isolated neutral Ge–Mo diatomic system, lowest electronic state found, spin-unrestricted by scalar-relativistic r²SCAN => expectation value of the total spin-squared operator S² at r = 2.2 Å 6.60
isolated neutral K–Br diatomic system, lowest electronic state found, spin-unrestricted by scalar-relativistic r²SCAN => expectation value of the total spin-squared operator S² at r = 0.5 Å 2.01, expectation value of the total spin-squared operator S² at r = 0.6 Å 2.00, expectation value of the total spin-squared operator S² at r = 0.7 Å 2.00, expectation value of the total spin-squared operator S² at r = 0.8 Å 2.00, expectation value of the total spin-squared operator S² at r = 0.9 Å 2.00, expectation value of the total spin-squared operator S² at r = 1 Å 2.00
isolated neutral Zn–Ba diatomic system, lowest electronic state found, spin-unrestricted by scalar-relativistic r²SCAN => expectation value of the total spin-squared operator S² at r = 0.7 Å 2.01, expectation value of the total spin-squared operator S² at r = 0.8 Å 2.04, expectation value of the total spin-squared operator S² at r = 0.9 Å 2.03, expectation value of the total spin-squared operator S² at r = 1 Å 2.02, expectation value of the total spin-squared operator S² at r = 1.1 Å 2.02, expectation value of the total spin-squared operator S² at r = 1.2 Å 2.02
an isolated pair of neutral Ti and Se atoms, lowest electronic state found, spin-unrestricted by scalar-relativistic r²SCAN => expectation value of the total spin-squared operator S² at r = 0.25 Å 0.00, expectation value of the total spin-squared operator S² at r = 0.3 Å 0.00, expectation value of the total spin-squared operator S² at r = 0.35 Å 0.00, expectation value of the total spin-squared operator S² at r = 0.4 Å 0.00, expectation value of the total spin-squared operator S² at r = 0.45 Å 0.00, expectation value of the total spin-squared operator S² at r = 0.5 Å 0.00
an isolated pair of neutral Sr and Nb atoms, lowest electronic state found, spin-unrestricted by scalar-relativistic r²SCAN => expectation value of the total spin-squared operator S² at r = 0.7 Å 0.76, expectation value of the total spin-squared operator S² at r = 0.8 Å 0.77, expectation value of the total spin-squared operator S² at r = 0.9 Å 0.75, expectation value of the total spin-squared operator S² at r = 1 Å 3.76, expectation value of the total spin-squared operator S² at r = 1.1 Å 0.76, expectation value of the total spin-squared operator S² at r = 1.2 Å 3.76
isolated neutral Li–Se diatomic system, lowest electronic state found, spin-unrestricted by scalar-relativistic r²SCAN => expectation value of the total spin-squared operator S² at r = 0.1 Å 0.75, expectation value of the total spin-squared operator S² at r = 0.125 Å 0.75, expectation value of the total spin-squared operator S² at r = 0.15 Å 0.75, expectation value of the total spin-squared operator S² at r = 0.2 Å 0.75, expectation value of the total spin-squared operator S² at r = 0.25 Å 0.75, expectation value of the total spin-squared operator S² at r = 0.3 Å 0.75
isolated neutral Ag–Ta diatomic system, lowest electronic state found, spin-unrestricted by scalar-relativistic r²SCAN => expectation value of the total spin-squared operator S² at r = 0.9 Å 6.04, expectation value of the total spin-squared operator S² at r = 1 Å 6.05, expectation value of the total spin-squared operator S² at r = 1.1 Å 6.05, expectation value of the total spin-squared operator S² at r = 1.2 Å 6.01, expectation value of the total spin-squared operator S² at r = 1.3 Å 6.01, expectation value of the total spin-squared operator S² at r = 1.4 Å 6.01
an isolated pair of neutral Fe and Pb atoms, lowest electronic state found, spin-unrestricted by scalar-relativistic r²SCAN => expectation value of the total spin-squared operator S² at r = 2.4 Å 3.39
isolated neutral Ne–Cr diatomic system, lowest electronic state found, spin-unrestricted by scalar-relativistic r²SCAN => expectation value of the total spin-squared operator S² at r = 0.125 Å 2.14, expectation value of the total spin-squared operator S² at r = 0.15 Å 6.00, expectation value of the total spin-squared operator S² at r = 0.2 Å 2.01, expectation value of the total spin-squared operator S² at r = 0.25 Å 2.00, expectation value of the total spin-squared operator S² at r = 0.3 Å 2.01, expectation value of the total spin-squared operator S² at r = 0.35 Å 2.04
isolated neutral Ga–W diatomic system, lowest electronic state found, spin-unrestricted by scalar-relativistic r²SCAN => expectation value of the total spin-squared operator S² at r = 1.4 Å 3.78, expectation value of the total spin-squared operator S² at r = 1.5 Å 3.78, expectation value of the total spin-squared operator S² at r = 1.6 Å 3.79, expectation value of the total spin-squared operator S² at r = 1.8 Å 8.81, expectation value of the total spin-squared operator S² at r = 2 Å 8.87, expectation value of the total spin-squared operator S² at r = 2.2 Å 9.00
isolated neutral Ti–Os diatomic system, lowest electronic state found, spin-unrestricted by scalar-relativistic r²SCAN => expectation value of the total spin-squared operator S² at r = 0.7 Å 0.00, expectation value of the total spin-squared operator S² at r = 0.8 Å 0.00, expectation value of the total spin-squared operator S² at r = 0.9 Å 0.00, expectation value of the total spin-squared operator S² at r = 1 Å 0.00, expectation value of the total spin-squared operator S² at r = 1.1 Å 0.00, expectation value of the total spin-squared operator S² at r = 1.2 Å 0.00
isolated neutral Na–Sr diatomic system, lowest electronic state found, spin-unrestricted by scalar-relativistic r²SCAN => expectation value of the total spin-squared operator S² at r = 0.2 Å 0.75, expectation value of the total spin-squared operator S² at r = 0.25 Å 0.75, expectation value of the total spin-squared operator S² at r = 0.3 Å 0.75, expectation value of the total spin-squared operator S² at r = 0.35 Å 0.75, expectation value of the total spin-squared operator S² at r = 0.4 Å 0.75, expectation value of the total spin-squared operator S² at r = 0.45 Å 0.75
isolated neutral Ne–Ga diatomic system, lowest electronic state found, spin-unrestricted by scalar-relativistic r²SCAN => expectation value of the total spin-squared operator S² at r = 0.15 Å 0.76, expectation value of the total spin-squared operator S² at r = 0.2 Å 0.76, expectation value of the total spin-squared operator S² at r = 0.25 Å 3.75, expectation value of the total spin-squared operator S² at r = 0.3 Å 0.75, expectation value of the total spin-squared operator S² at r = 0.35 Å 0.75, expectation value of the total spin-squared operator S² at r = 0.4 Å 0.75
single gas-phase pair of neutral Se atoms, lowest electronic state found, spin-unrestricted by scalar-relativistic r²SCAN => expectation value of the total spin-squared operator S² at r = 0.6 Å 6.01, expectation value of the total spin-squared operator S² at r = 0.7 Å 2.02, expectation value of the total spin-squared operator S² at r = 0.8 Å 2.01, expectation value of the total spin-squared operator S² at r = 0.9 Å 2.01, expectation value of the total spin-squared operator S² at r = 1 Å 2.01, expectation value of the total spin-squared operator S² at r = 1.1 Å 2.01
isolated neutral Rh–Ir diatomic system, lowest electronic state found, spin-unrestricted by scalar-relativistic r²SCAN => expectation value of the total spin-squared operator S² at r = 0.4 Å 6.01, expectation value of the total spin-squared operator S² at r = 0.45 Å 2.41, expectation value of the total spin-squared operator S² at r = 0.5 Å 2.02, expectation value of the total spin-squared operator S² at r = 0.6 Å 6.01, expectation value of the total spin-squared operator S² at r = 0.7 Å 2.63, expectation value of the total spin-squared operator S² at r = 0.8 Å 2.20
isolated neutral Ge–Kr diatomic system, lowest electronic state found, spin-unrestricted by scalar-relativistic r²SCAN => expectation value of the total spin-squared operator S² at r = 0.6 Å 6.01, expectation value of the total spin-squared operator S² at r = 0.7 Å 2.02, expectation value of the total spin-squared operator S² at r = 0.8 Å 2.01, expectation value of the total spin-squared operator S² at r = 0.9 Å 2.01, expectation value of the total spin-squared operator S² at r = 1 Å 2.01, expectation value of the total spin-squared operator S² at r = 1.1 Å 2.01